* Nd-Fe-Al compound NdFe4Al8 in #139: PBE energy of formation -0.40 eV per atom